We ran DFT-r2SCAN on a Ga atom (bonded to 4 O and 1 H; to 4 O without the defect; 1.71 Å from the defect) at an O vacancy holding two H (charge +2; as one H on metal and a hydroxyl; the missing O was bonded to 1 In, 1 Ga and 2 Zn; nearest metals Ga at 1.8 Å, Zn at 2.1 Å, In at 2.3 Å, Zn at 2.5 Å and Zn at 3.3 Å) in amorphous InGaZnO4 cooled from the melt at 270 K/ps (remark: such values missed their lab check; a learned potential made the glass) and found that its ⁷¹Ga QCC (C_Q) is 15.2 MHz and its electric field gradient asymmetry parameter is 0.41.